DFT results

When the ligand redistribution Ga(CH3)3(g) + AlH(CH3)2(g) → GaH(CH3)2(g) + Al(CH3)3(g) is calculated with collision-limit rate theory on ωB97M-V//ωB97X-D3(BJ) (remark: not checked against measurements; no saddle was found, and the real rate may be far lower), the log10 of an upper bound on the rate constant in cm³ molecule⁻¹ s⁻¹ (100 °C, high-pressure limit) is -9.5, the log10 of an upper bound on the rate constant in cm³ molecule⁻¹ s⁻¹ (200 °C, high-pressure limit) is -9.4, the log10 of an upper bound on the rate constant in cm³ molecule⁻¹ s⁻¹ (300 °C, high-pressure limit) is -9.4 and the log10 of an upper bound on the rate constant in cm³ molecule⁻¹ s⁻¹ (400 °C, high-pressure limit) is -9.4. When the gas-phase protolysis GaF3 + N2H4 → Ga(NH2NH)F2 + HF is calculated with collision-limit rate theory on PW6B95-D3(BJ)//ωB97X-D3(BJ) (remark: the same calculation in ωB97M-V missed its lab check on rates; no saddle was found, and the real rate may be far lower; the pair may be trapped as a complex), the log10 of an upper bound on the rate constant in cm³ molecule⁻¹ s⁻¹ (100 °C, high-pressure limit) is -13.8, the log10 of an upper bound on the rate constant in cm³ molecule⁻¹ s⁻¹ (200 °C, high-pressure limit) is -12.8, the log10 of an upper bound on the rate constant in cm³ molecule⁻¹ s⁻¹ (300 °C, high-pressure limit) is -12.2 and the log10 of an upper bound on the rate constant in cm³ molecule⁻¹ s⁻¹ (400 °C, high-pressure limit) is -11.7. We ran collision-limit rate theory on PW6B95-D3(BJ)//ωB97X-D3(BJ) on the reaction of InF3 with N2H4 to form In(NH2NH)F2 and HF in the gas phase (remark: the same calculation in ωB97M-V missed its lab check on rates; no saddle was found, and the real rate may be far lower; the pair may be trapped as a complex) and found that its log10 of an upper bound on the rate constant in cm³ molecule⁻¹ s⁻¹ (100 °C, high-pressure limit) is -13.5, its log10 of an upper bound on the rate constant in cm³ molecule⁻¹ s⁻¹ (200 °C, high-pressure limit) is -12.6, its log10 of an upper bound on the rate constant in cm³ molecule⁻¹ s⁻¹ (300 °C, high-pressure limit) is -11.9 and its log10 of an upper bound on the rate constant in cm³ molecule⁻¹ s⁻¹ (400 °C, high-pressure limit) is -11.5. When the gas-phase insertion pathway from AlH(CH3)2 + SiF2 to AlH(SiF2CH3)(CH3) is calculated with collision theory for hard spheres 5 Å across (remark: not checked against measurements; no saddle was found, and the real rate may be far lower; one step's saddle wasn't found in DFT; may be far slower at low pressure), the log10 of an upper bound on the rate constant in cm³ molecule⁻¹ s⁻¹ (100 °C, high-pressure limit) is -9.4, the log10 of an upper bound on the rate constant in cm³ molecule⁻¹ s⁻¹ (200 °C, high-pressure limit) is -9.3, the log10 of an upper bound on the rate constant in cm³ molecule⁻¹ s⁻¹ (300 °C, high-pressure limit) is -9.3 and the log10 of an upper bound on the rate constant in cm³ molecule⁻¹ s⁻¹ (400 °C, high-pressure limit) is -9.3. When the ligand redistribution HfCl4(g) + BH3(g) → HfHCl3(g) + BH2Cl(g) is calculated with collision-limit rate theory on r2SCAN-D4//ωB97X-D3(BJ) (remark: not checked against measurements; no saddle was found, and the real rate may be far lower), the log10 of an upper bound on the rate constant in cm³ molecule⁻¹ s⁻¹ (100 °C, high-pressure limit) is -22.2, the log10 of an upper bound on the rate constant in cm³ molecule⁻¹ s⁻¹ (200 °C, high-pressure limit) is -19.1, the log10 of an upper bound on the rate constant in cm³ molecule⁻¹ s⁻¹ (300 °C, high-pressure limit) is -17.1 and the log10 of an upper bound on the rate constant in cm³ molecule⁻¹ s⁻¹ (400 °C, high-pressure limit) is -15.7. We ran collision-limit rate theory on CCSD(T)//ωB97X-D3(BJ) on the ligand redistribution NbF5(g) + Zn(C2H5)2(g) → Nb(C2H5)F4(g) + Zn(C2H5)F(g) (remark: not checked against measurements; no saddle was found, and the real rate may be far lower) and found that its log10 of an upper bound on the rate constant in cm³ molecule⁻¹ s⁻¹ (100 °C, high-pressure limit) is -14.1, its log10 of an upper bound on the rate constant in cm³ molecule⁻¹ s⁻¹ (200 °C, high-pressure limit) is -12.9, its log10 of an upper bound on the rate constant in cm³ molecule⁻¹ s⁻¹ (300 °C, high-pressure limit) is -12.2 and its log10 of an upper bound on the rate constant in cm³ molecule⁻¹ s⁻¹ (400 °C, high-pressure limit) is -11.7. When the gas-phase ligand exchange Al(CH3)2Cl + AlH3 → AlH(CH3)2 + AlH2Cl is calculated with collision-limit rate theory on ωB97M-V//ωB97X-D3(BJ) (remark: not checked against measurements; no saddle was found, and the real rate may be far lower; the pair may be trapped as a complex), the log10 of an upper bound on the rate constant in cm³ molecule⁻¹ s⁻¹ (100 °C, high-pressure limit) is -10.1, the log10 of an upper bound on the rate constant in cm³ molecule⁻¹ s⁻¹ (200 °C, high-pressure limit) is -9.8, the log10 of an upper bound on the rate constant in cm³ molecule⁻¹ s⁻¹ (300 °C, high-pressure limit) is -9.6 and the log10 of an upper bound on the rate constant in cm³ molecule⁻¹ s⁻¹ (400 °C, high-pressure limit) is -9.5. When the gas-phase ligand exchange MoI4 + BH3 → MoHI3 + BH2I is calculated with collision-limit rate theory on CCSD(T)//ωB97X-D3(BJ) (remark: not checked against measurements; no saddle was found, and the real rate may be far lower), the log10 of an upper bound on the rate constant in cm³ molecule⁻¹ s⁻¹ (100 °C, high-pressure limit) is -15.5, the log10 of an upper bound on the rate constant in cm³ molecule⁻¹ s⁻¹ (200 °C, high-pressure limit) is -13.7, the log10 of an upper bound on the rate constant in cm³ molecule⁻¹ s⁻¹ (300 °C, high-pressure limit) is -12.5 and the log10 of an upper bound on the rate constant in cm³ molecule⁻¹ s⁻¹ (400 °C, high-pressure limit) is -11.6. We ran collision-limit rate theory on PBE0-D3(BJ)//ωB97X-D3(BJ) on the ligand redistribution ZrCl4(g) + Al(CH3)3(g) → Zr(CH3)Cl3(g) + Al(CH3)2Cl(g) (remark: not checked against measurements; no saddle was found, and the real rate may be far lower; a second search found a slower path, over a saddle) and found that its log10 of an upper bound on the rate constant in cm³ molecule⁻¹ s⁻¹ (100 °C, high-pressure limit) is -10.3, its log10 of an upper bound on the rate constant in cm³ molecule⁻¹ s⁻¹ (200 °C, high-pressure limit) is -9.9, its log10 of an upper bound on the rate constant in cm³ molecule⁻¹ s⁻¹ (300 °C, high-pressure limit) is -9.7 and its log10 of an upper bound on the rate constant in cm³ molecule⁻¹ s⁻¹ (400 °C, high-pressure limit) is -9.6. When the gas-phase protolysis CuCl + CH3CH(CH3)OH → Cu(CH3CH(CH3)O) + HCl is calculated with collision-limit rate theory on CCSD(T)//ωB97X-D3(BJ) (remark: the same calculation in ωB97M-V missed its lab check on rates; no saddle was found, and the real rate may be far lower; the pair may be trapped as a complex), the log10 of an upper bound on the rate constant in cm³ molecule⁻¹ s⁻¹ (100 °C, high-pressure limit) is -25.9, the log10 of an upper bound on the rate constant in cm³ molecule⁻¹ s⁻¹ (200 °C, high-pressure limit) is -22.6, the log10 of an upper bound on the rate constant in cm³ molecule⁻¹ s⁻¹ (300 °C, high-pressure limit) is -20.4 and the log10 of an upper bound on the rate constant in cm³ molecule⁻¹ s⁻¹ (400 °C, high-pressure limit) is -18.9. We ran collision-limit rate theory on CCSD(T)//ωB97X-D3(BJ) on the ligand redistribution CuI(g) + Zn(C2H5)2(g) → Cu(C2H5)(g) + Zn(C2H5)I(g) (remark: not checked against measurements; no saddle was found, and the real rate may be far lower) and found that its log10 of an upper bound on the rate constant in cm³ molecule⁻¹ s⁻¹ (100 °C, high-pressure limit) is -10.0, its log10 of an upper bound on the rate constant in cm³ molecule⁻¹ s⁻¹ (200 °C, high-pressure limit) is -9.9, its log10 of an upper bound on the rate constant in cm³ molecule⁻¹ s⁻¹ (300 °C, high-pressure limit) is -9.8 and its log10 of an upper bound on the rate constant in cm³ molecule⁻¹ s⁻¹ (400 °C, high-pressure limit) is -9.7. We ran collision-limit rate theory on PBE0-D3(BJ)//ωB97X-D3(BJ) on the gas-phase reaction HfI4 + SiH3OSiOSiH3 → Hf(SiI(OSiH3)2)I3 (second reactant: a molecular model of a twofold Si, which is a silylene; surface modeled: silica) (remark: not checked against measurements; no saddle was found, and the real rate may be far lower; the new group bends back onto the metal, which a surface may not allow; one step's saddle wasn't found in DFT; the bond is only partly broken in the product) and found that its log10 of an upper bound on the rate constant in cm³ molecule⁻¹ s⁻¹ (100 °C, high-pressure limit) is -9.7, its log10 of an upper bound on the rate constant in cm³ molecule⁻¹ s⁻¹ (200 °C, high-pressure limit) is -9.6, its log10 of an upper bound on the rate constant in cm³ molecule⁻¹ s⁻¹ (300 °C, high-pressure limit) is -9.6 and its log10 of an upper bound on the rate constant in cm³ molecule⁻¹ s⁻¹ (400 °C, high-pressure limit) is -9.7. We ran collision theory for hard spheres 5 Å across on the gas-phase reaction Ru(tmm)(CO)2 + SiH(OSiH3)3 → RuH(Si(OSiH3)3)(tmm)(CO)2 (second reactant: a molecular model of a hydride; surface modeled: silica; tmm: trimethylenemethane) (remark: not checked against measurements; no saddle was found, and the real rate may be far lower) and found that its log10 of an upper bound on the rate constant in cm³ molecule⁻¹ s⁻¹ (100 °C, high-pressure limit) is -9.6, its log10 of an upper bound on the rate constant in cm³ molecule⁻¹ s⁻¹ (200 °C, high-pressure limit) is -9.6, its log10 of an upper bound on the rate constant in cm³ molecule⁻¹ s⁻¹ (300 °C, high-pressure limit) is -9.6 and its log10 of an upper bound on the rate constant in cm³ molecule⁻¹ s⁻¹ (400 °C, high-pressure limit) is -9.5. We ran collision-limit rate theory on PBE0-D3(BJ)//ωB97X-D3(BJ) on the ligand redistribution NbF5(g) + AlI3(g) → NbF4I(g) + AlFI2(g) (remark: not checked against measurements; no saddle was found, and the real rate may be far lower) and found that its log10 of an upper bound on the rate constant in cm³ molecule⁻¹ s⁻¹ (100 °C, high-pressure limit) is -10.5, its log10 of an upper bound on the rate constant in cm³ molecule⁻¹ s⁻¹ (200 °C, high-pressure limit) is -10.1, its log10 of an upper bound on the rate constant in cm³ molecule⁻¹ s⁻¹ (300 °C, high-pressure limit) is -9.9 and its log10 of an upper bound on the rate constant in cm³ molecule⁻¹ s⁻¹ (400 °C, high-pressure limit) is -9.8. We ran collision theory for hard spheres 5 Å across on the gas-phase ligand exchange MoO2Br2 + Al(N(CH3)2)3 → MoO2(N(CH3)2)Br + Al(N(CH3)2)2Br (remark: not checked against measurements; no saddle was found, and the real rate may be far lower; one step's saddle wasn't found in DFT; the pair may be trapped as a complex) and found that its log10 of an upper bound on the rate constant in cm³ molecule⁻¹ s⁻¹ (100 °C, high-pressure limit) is -9.7, its log10 of an upper bound on the rate constant in cm³ molecule⁻¹ s⁻¹ (200 °C, high-pressure limit) is -9.6, its log10 of an upper bound on the rate constant in cm³ molecule⁻¹ s⁻¹ (300 °C, high-pressure limit) is -9.6 and its log10 of an upper bound on the rate constant in cm³ molecule⁻¹ s⁻¹ (400 °C, high-pressure limit) is -9.5. We ran collision-limit rate theory on CCSD(T)//ωB97X-D3(BJ) on the reaction of CuI with N2H4 to form Cu(NH2NH) and HI in the gas phase (remark: the same calculation in ωB97M-V missed its lab check on rates; no saddle was found, and the real rate may be far lower; the pair may be trapped as a complex) and found that its log10 of an upper bound on the rate constant in cm³ molecule⁻¹ s⁻¹ (100 °C, high-pressure limit) is -34.7, its log10 of an upper bound on the rate constant in cm³ molecule⁻¹ s⁻¹ (200 °C, high-pressure limit) is -29.2, its log10 of an upper bound on the rate constant in cm³ molecule⁻¹ s⁻¹ (300 °C, high-pressure limit) is -25.6 and its log10 of an upper bound on the rate constant in cm³ molecule⁻¹ s⁻¹ (400 °C, high-pressure limit) is -23.1. When the gas-phase abstraction Ru(chd)(CO)3 + Cl → Ru(cyclo[CH2CHCHCHCHCH])(CO)3 + HCl (chd: 1,3-cyclohexadiene) is calculated with collision theory for hard spheres 5 Å across (remark: not checked against measurements; no saddle was found, and the real rate may be far lower), the log10 of an upper bound on the rate constant in cm³ molecule⁻¹ s⁻¹ (100 °C, high-pressure limit) is -9.4, the log10 of an upper bound on the rate constant in cm³ molecule⁻¹ s⁻¹ (200 °C, high-pressure limit) is -9.4, the log10 of an upper bound on the rate constant in cm³ molecule⁻¹ s⁻¹ (300 °C, high-pressure limit) is -9.3 and the log10 of an upper bound on the rate constant in cm³ molecule⁻¹ s⁻¹ (400 °C, high-pressure limit) is -9.3. We ran collision-limit rate theory on r2SCAN-D4//ωB97X-D3(BJ) on the vapor-phase conversion of RhCl(CO)2 to Rh((CH3)3CNH)(CO)2 by protonolysis with (CH3)3CNH2 (byproduct HCl) (remark: the same calculation in ωB97M-V missed its lab check on rates; no saddle was found, and the real rate may be far lower; the pair may be trapped as a complex) and found that its log10 of an upper bound on the rate constant in cm³ molecule⁻¹ s⁻¹ (100 °C, high-pressure limit) is -18.8, its log10 of an upper bound on the rate constant in cm³ molecule⁻¹ s⁻¹ (200 °C, high-pressure limit) is -17.2, its log10 of an upper bound on the rate constant in cm³ molecule⁻¹ s⁻¹ (300 °C, high-pressure limit) is -16.1 and its log10 of an upper bound on the rate constant in cm³ molecule⁻¹ s⁻¹ (400 °C, high-pressure limit) is -15.4. When the gas-phase protolysis Cu(iPr-amd) + HCl → CuCl + HiPr-amd (HiPr-amd: N,N'-diisopropylacetamidine, iPr-amd: N,N'-diisopropylacetamidinate) is calculated with collision theory for hard spheres 5 Å across (remark: not checked against measurements; no saddle was found, and the real rate may be far lower; the pair may be trapped as a complex), the log10 of an upper bound on the rate constant in cm³ molecule⁻¹ s⁻¹ (100 °C, high-pressure limit) is -9.4, the log10 of an upper bound on the rate constant in cm³ molecule⁻¹ s⁻¹ (200 °C, high-pressure limit) is -9.3, the log10 of an upper bound on the rate constant in cm³ molecule⁻¹ s⁻¹ (300 °C, high-pressure limit) is -9.3 and the log10 of an upper bound on the rate constant in cm³ molecule⁻¹ s⁻¹ (400 °C, high-pressure limit) is -9.3. When the bimolecular oxidative-addition reaction between Rh(CH2CHCH2)(CO)(g) and HCl(g) producing RhH(CH2CHCH2)Cl(CO)(g) is calculated with collision theory for hard spheres 5 Å across (remark: not checked against measurements; no saddle was found, and the real rate may be far lower; may be far slower at low pressure), the log10 of an upper bound on the rate constant in cm³ molecule⁻¹ s⁻¹ (100 °C, high-pressure limit) is -9.4, the log10 of an upper bound on the rate constant in cm³ molecule⁻¹ s⁻¹ (200 °C, high-pressure limit) is -9.3, the log10 of an upper bound on the rate constant in cm³ molecule⁻¹ s⁻¹ (300 °C, high-pressure limit) is -9.3 and the log10 of an upper bound on the rate constant in cm³ molecule⁻¹ s⁻¹ (400 °C, high-pressure limit) is -9.3. We ran collision-limit rate theory on PBE0-D3(BJ)//ωB97X-D3(BJ) on the gas-phase ligand exchange CuCl + BH3 → CuH + BH2Cl (remark: not checked against measurements; no saddle was found, and the real rate may be far lower) and found that its log10 of an upper bound on the rate constant in cm³ molecule⁻¹ s⁻¹ (100 °C, high-pressure limit) is -11.2, its log10 of an upper bound on the rate constant in cm³ molecule⁻¹ s⁻¹ (200 °C, high-pressure limit) is -10.8, its log10 of an upper bound on the rate constant in cm³ molecule⁻¹ s⁻¹ (300 °C, high-pressure limit) is -10.4 and its log10 of an upper bound on the rate constant in cm³ molecule⁻¹ s⁻¹ (400 °C, high-pressure limit) is -10.2. We ran collision-limit rate theory on ωB97M-V//ωB97X-D3(BJ) on the ligand redistribution HfI4(g) + AlH(CH3)2(g) → HfHI3(g) + Al(CH3)2I(g) (remark: not checked against measurements; no saddle was found, and the real rate may be far lower) and found that its log10 of an upper bound on the rate constant in cm³ molecule⁻¹ s⁻¹ (100 °C, high-pressure limit) is -11.9, its log10 of an upper bound on the rate constant in cm³ molecule⁻¹ s⁻¹ (200 °C, high-pressure limit) is -11.0, its log10 of an upper bound on the rate constant in cm³ molecule⁻¹ s⁻¹ (300 °C, high-pressure limit) is -10.5 and its log10 of an upper bound on the rate constant in cm³ molecule⁻¹ s⁻¹ (400 °C, high-pressure limit) is -10.1. We ran collision-limit rate theory on PW6B95-D3(BJ)//ωB97X-D3(BJ) on the gas-phase reaction Al(CH3CH(CH3)O)(CH3)2 + Si(NH2)(OSiH3)3 → Al(NHSi(OSiH3)3)(CH3)2 + CH3CH(CH3)OH (second reactant: a molecular model of an amino group on oxide; surface modeled: silicon oxynitride) (remark: not checked against measurements; no saddle was found, and the real rate may be far lower; the pair has a much lower bound form, so the molecule may stay on the site instead; the new group bends back onto the metal, which a surface may not allow) and found that its log10 of an upper bound on the rate constant in cm³ molecule⁻¹ s⁻¹ (100 °C, high-pressure limit) is -14.9, its log10 of an upper bound on the rate constant in cm³ molecule⁻¹ s⁻¹ (200 °C, high-pressure limit) is -14.1, its log10 of an upper bound on the rate constant in cm³ molecule⁻¹ s⁻¹ (300 °C, high-pressure limit) is -13.6 and its log10 of an upper bound on the rate constant in cm³ molecule⁻¹ s⁻¹ (400 °C, high-pressure limit) is -13.2. We ran collision-limit rate theory on PW6B95-D3(BJ)//ωB97X-D3(BJ) on the gas-phase ligand exchange ScCl3 + SiH3N(CH3)2 → Sc(N(CH3)2)Cl2 + SiH3Cl (remark: not checked against measurements; no saddle was found, and the real rate may be far lower; the pair may be trapped as a complex) and found that its log10 of an upper bound on the rate constant in cm³ molecule⁻¹ s⁻¹ (100 °C, high-pressure limit) is -15.1, its log10 of an upper bound on the rate constant in cm³ molecule⁻¹ s⁻¹ (200 °C, high-pressure limit) is -14.0, its log10 of an upper bound on the rate constant in cm³ molecule⁻¹ s⁻¹ (300 °C, high-pressure limit) is -13.3 and its log10 of an upper bound on the rate constant in cm³ molecule⁻¹ s⁻¹ (400 °C, high-pressure limit) is -12.7. When the gas-phase ligand exchange CoCp(CO)2 + AlH3 → CoH(CO)2 + AlH2Cp is calculated with collision-limit rate theory on PW6B95-D3(BJ)//ωB97X-D3(BJ) (remark: not checked against measurements; no saddle was found, and the real rate may be far lower; one step's saddle wasn't found in DFT; needs a change of spin, so may be far slower), the log10 of an upper bound on the rate constant in cm³ molecule⁻¹ s⁻¹ (100 °C, triplet path, high-pressure limit) is -22.1, the log10 of an upper bound on the rate constant in cm³ molecule⁻¹ s⁻¹ (200 °C, triplet path, high-pressure limit) is -18.6, the log10 of an upper bound on the rate constant in cm³ molecule⁻¹ s⁻¹ (300 °C, triplet path, high-pressure limit) is -16.4 and the log10 of an upper bound on the rate constant in cm³ molecule⁻¹ s⁻¹ (400 °C, triplet path, high-pressure limit) is -14.7. When the gas-phase insertion pathway from MoOF4 + SiH2 to MoO(SiH2F)F3 is calculated with collision theory for hard spheres 5 Å across (remark: not checked against measurements; no saddle was found, and the real rate may be far lower; may be far slower at low pressure), the log10 of an upper bound on the rate constant in cm³ molecule⁻¹ s⁻¹ (100 °C, high-pressure limit) is -9.4, the log10 of an upper bound on the rate constant in cm³ molecule⁻¹ s⁻¹ (200 °C, high-pressure limit) is -9.3, the log10 of an upper bound on the rate constant in cm³ molecule⁻¹ s⁻¹ (300 °C, high-pressure limit) is -9.3 and the log10 of an upper bound on the rate constant in cm³ molecule⁻¹ s⁻¹ (400 °C, high-pressure limit) is -9.2.